Calculated properties

According to PBEsol, rhombohedral CoFe [R-3m, no. 166] ([0001] axis strained uniaxially by -0.75%) has a mean strain normal to the load axis of 0.270 %.
According to PBEsol, tetragonal AgCuSe [P4/nmm, no. 129] ([110] axis strained uniaxially by +1%) has a mean strain normal to the load axis of -0.435 %.